cubic Cs2AgPdF6 (Fm-3m, #225); r2SCAN; field gradient Vzz (Cs) 0.00 ×10²¹ V/m²; field gradient Vzz (Ag) 0.00 ×10²¹ V/m²; field gradient Vzz (Pd) 0.00 ×10²¹ V/m²; field gradient Vzz (F) 16.3 ×10²¹ V/m²; field gradient's asymmetry (F) 0.00
tetragonal Nb2Co2Al (P4/mbm, #127); r2SCAN; field gradient Vzz (Nb) 8.31 ×10²¹ V/m²; field gradient's asymmetry (Nb) 0.24; quadrupole coupling size (Nb) 64.3 MHz; highest NQR line (Nb) 10.7 MHz; field gradient Vzz (Co) 7.05 ×10²¹ V/m²; field gradient's asymmetry (Co) 0.21